monoclinic RbAg2AuS2 [C2/m] by r2SCAN+rVV10 => mean atomic volume 26.5 Å^3/atom
tetragonal Sr3CaGa [P42/mnm] by r²SCAN => mean atomic volume 43.2 Å^3/atom
tetragonal FePtInO6 [P42nm] by r2SCAN+U => mean atomic volume 11.4 Å^3/atom
tetragonal La2RuAg [P4/mmm] by r²SCAN => mean atomic volume 25.0 Å^3/atom
triclinic Li7W5O16 [P1] by r2SCAN+U => mean atomic volume 10.5 Å^3/atom
tetragonal MgRu2Sn [P4/mmm] by r²SCAN => mean atomic volume 15.6 Å^3/atom
Ta2NbIn [P4/mmm] by r²SCAN => mean atomic volume 18.8 Å^3/atom
orthorhombic CsLi2Sb [Pmmn] by r2SCAN+rVV10 => mean atomic volume 31.3 Å^3/atom